Computed values

formula; space group; functional; bulk modulus [GPa]
CMgN2Ti2; #164; PBEsol; 228
Al2FePd; #225; LDA; 182
AsO5Sb; #15; r²SCAN+rVV10; 86
BGeMn3Nb3Si; #174; PBEsol; 225